Simulation summary

We ran PET-OMat-S (machine-learned potential) on Ca2CdHgGe2 (P-4m2) and found that its mixing energy relative to CaHgGe and CaCdGe in the P4/nmm structure is -0.428 meV atom⁻¹.